Computed values

crystal & symmetry & case & experiment & method & remark & result \\
\hline
(010) TaFeSr$_{2}$O$_{6}$ surface & #14 & slab thickness = 11.2 Å & - & HSE06 & not the ground state & electron affinity 3.4 eV \\
Ru$_{2}$La$_{3}$ & #167 & - & - & HSE06 & - & density of states within about 0.4 eV of the Fermi level 0.438 states/eV per atom \\
alpha-InCuSe$_{2}$ & - & $\mathrm{W_{In}}$, 1 in every 10 substituted & undoped InCuSe2 (I-42d): band gap 1.0 eV & HSEsol & - & calculated widest gap near the Fermi level 0.329 eV; calculated gap between filled and empty levels 0.148 eV; net spin moment of the cell 1 μB; largest spin moment on one atom 0.643 μB \\
Ag$_{3}$Ca$_{3}$As$_{2}$P & #189 & - & - & PBEsol & - & elastic constant C44 46.51 GPa; highest zone-centre vibration of the computed cell 243.5 cm⁻¹; energy of mixing from CaAgAs and CaAgP in the P-62m structure 4.834 meV/atom; Poisson's ratio (Hill average) 0.248; longitudinal speed of sound in a polycrystal 4.778 km/s; transverse speed of sound in a polycrystal 2.767 km/s \\
BaBi2F12 & P-1 & - & - & SevenNet-l3i5+D3(BJ) (machine-learned potential) & - & bulk modulus 18 GPa \\
SnNbS$_{4}$ & #12 & - & - & rev-vdW-DF2 & - & density of states within about 0.2 eV of the Fermi level 0.416 states/eV per atom \\
(010) SnCuPd$_{4}$ surface & #12 & slab thickness = 12.9 Å & - & HSE06 & doubtful: it includes the strain energy of another functional's geometry & surface energy 1.3 J/m2 \\
Pd3Ni3GeSi2 & P31m & Co substituting for Si, 1 in 6 & - & vdW-DF & doubtful: it includes the strain energy of another functional's geometry & substitution energy 2.0 eV \\
HfSrO$_{3}$ & #63 & $\mathrm{Sc_{Sr}}$ (8-fold site), 1 in every 8 substituted & - & r2SCAN & - & lattice constant a 8.060 Å; lattice constant b 8.190 Å; lattice constant c 8.190 Å; mean distance from the doped site to its 8 nearest neighbours 2.602 Å; change in volume per atom -1.203 % \\
Al2PBi & I-42d & Si substituting for P, 1 in 8 & - & PBEsol & - & substitution energy 1.9 eV \\
La3Ga4 & Immm & - & - & BLYP & - & calculated band gap 0.0 eV \\
(100) RhScLaSi$_{2}$ surface & #119 & slab thickness = 4.2 Å & - & vdW-DF & doubtful: it includes the strain energy of another functional's geometry & surface energy 1.4 J/m2 \\
Ta6PdPt & Pm-3 & - & - & mBEEF & - & volume 17 Å³/atom \\
RuIrCo4 & Amm2 & (010) surface, 7.8 Å film & - & r2SCAN & - & work function 4.4 eV \\
YFe2SiP & I4mm & - & - & r2SCAN & - & lattice constant a 3.871 Å; lattice constant c 9.432 Å \\
(11$\bar{2}$0) Hf$_{2}$CBi surface & #194 & slab thickness = 5.1 Å & - & r2SCAN+SOC & doubtful: it includes the strain energy of another functional's geometry & surface energy 1.7 J/m2 \\
ZnRhMg & - & (001)-oriented slab, ≈14-Å-thick layer with the outermost Mg substituted by Cd, indices in the ordered crystal's lattice basis & - & WC & - & density of states within about 0.2 eV of the Fermi level 0.459 states/eV per atom \\
(10$\bar{1}$0) Al$_{3}$Ru$_{6}$NbTi$_{2}$ surface & #164 & slab thickness = 7.4 Å & - & optPBE-vdW & - & work function 4.3 eV \\
Sc2Pt4AlGe & Amm2 & Ir substituting for Pt (next to 1 Al, 2 Ge, 4 Pt and 4 Sc), 1 in 12 & - & vdW-DF-C09 & - & density of states within about 0.4 eV of the Fermi level 0.354 states/eV per atom \\
Cu$_{2}$Pb$_{3}$SrO$_{6}$ & #5 & - & - & MACE-MPA-0 (machine-learned potential) & - & energy of formation -1.3 eV/atom \\
Sn$_{3}$Au & #5 & - & - & HSE06 & - & density of states within about 0.4 eV of the Fermi level 0.384 states/eV per atom \\
AlPd$_{2}$ & #62 & $\mathrm{Mn_{Al}}$, 1 in every 8 substituted & - & AM05 & doubtful: it includes the strain energy of another functional's geometry & substitution energy 2.0 eV \\
(001) Mo$_{2}$V$_{2}$C$_{3}$ surface & #12 & slab thickness = 5.1 Å & - & PBEsol & - & surface energy 2.7 J/m2 \\
BaIrO5 & P-1 & (010) surface, 11.6 Å film & - & HSE06 & doubtful & electron affinity 5.2 eV \\